* dissociation of adsorbed SiClF$_{2}$ into adsorbed SiF$_{2}$ and an adsorbed Cl atom on Si-terminated PtSi(011) (axes b < a < c): r2SCAN+rVV10//rev-vdW-DF2 (remark: not checked against measurements) surface reaction energy ΔE, each adsorbate in its own cell -0.27 eV
* amorphous In-Ga-Zn-O (In:Ga:Zn = 2:1:1), O atom (bonded to 3 In; 3.20 Å from the defect) at an O vacancy holding one H (charge +1; as H on metal; the missing O was bonded to 3 In and 1 Zn; nearest metals Zn at 1.9 Å, In at 2.1 Å, In at 2.5 Å, In at 2.6 Å and Zn at 3.5 Å): DFT-r2SCAN (remark: not checked against measurements; a learned potential made the glass; without the cell's charged background, about 0.2 eV higher per unit of positive charge; with the core hole its sign may differ) ΔE$_{B}$(O 1s, initial state) with respect to the pristine-film O average -0.28 eV, ΔE$_{B}$(O 1s, initial state) with respect to the same site in the defect-free cell 0.15 eV
* tetragonal (P42/nmc) Hf0.5Zr0.5O2 with Ga on 6.25% of the cation sites and compensating vacancies on 1.56% of the O sites, clamped to the polar phase's (111) plane at 0% biaxial strain, in its own lowest orientation, one quasi-random Hf15Zr15Ga2O63 cell: DFT-r2SCAN (remark: the same calculation in r2SCAN+rVV10 missed its lab check; the tetragonal cell is distorted, and is tetragonal only on average; linear only in small fields) ε$_{r}$^S (static, mean) 50.2, static permittivity normal to the film at fixed strain, with its fourfold axis at about 55° to the film's normal 45.3, smallest principal value of ε$_{r}$^S (static) 19.3, second-largest principal static permittivity at constant strain 58.7, largest principal static ε$_{r}$ at constant strain 72.4
* cubic diamond (carbon), oxygen–vacancy pair, Q = -1, S = 3/2, point group ~Cs: DFT-HSE06 (remark: such values missed their lab check; the ground state is unsure; not corrected for spin contamination) ZFS parameter D (spin-spin only) -1298 MHz, unsigned ZFS E value (electron spin dipolar term only) 246 MHz
* second transition state in the aqueous cleavage of the Si-H bond of Si(BH3⁻)(SiH3)(OH)-H (a cluster model of silicon with boron) by F⁻, 3 further explicit waters, etchant at 1 mol/L, associative path; at this point: Si-H breaks and 2 H transfers: ωB97M-V/SMD//B3LYP-D4 (remark: continuum solvation is poor at so high a charge) Wiberg index of the scissile Si–H bond to the leaving group 0.16, charge of the central Si in Knizia's intrinsic atomic orbital scheme 1.17 e, partial charge on the leaving hydrogen from intrinsic atomic orbital analysis -0.48 e
* baddeleyite-type hafnium dioxide, sulfur incorporated on the oxygen sublattice, charge -1, spin 1/2, on the O site with 3 Hf at a mean 2.08 Å, about C1 symmetry, nucleus: Hf with 7 O at 2.06 to 2.27 Å, 3.13 Å from the atom with the most spin: DFT-HSE06 local spin population from Voronoi analysis 0.174 electrons, integrated s spin density inside the atomic PAW sphere 0.001 electrons, N$_{p}$↑ − N$_{p}$↓ in the atom's PAW sphere 0.003 electrons, d-orbital spin population in the atom's PAW sphere 0.150 electrons
* dissociative ionization of gaseous TiF$_{3}$(NH$_{2}$) to TiF$_{3}$⁺ + NH$_{2}$ + 2e⁻ by electron impact: ωB97M-V//ωB97X-D3(BJ) (remark: not checked against measurements) thermodynamic threshold (T = 0 K) 12.88 eV
* single rhenium adatom on suspended monolayer WSe$_{2}$ (1H polytype) without defects, at the minimum-energy position: r2SCAN+rVV10 (remark: a lower state that displaces an atom of the sheet isn't counted) d$_{⊥}$ from the sheet mid-plane 0.00 angstrom, net atomic charge of Re from Bader analysis 0.44 e, μ_Re (Hirshfeld) 0.56 μ_B, net spin moment 1 μ_B, nearest-neighbour Re–Se distance 2.46 angstrom, nearest-neighbour Re–W distance 2.49 angstrom